First-principles data

Crystal, Symmetry, Method, Magnetic moment [μ_B/atom]
BiAs (bismuth arsenide), R3m, vdW-DF-cx, 0.00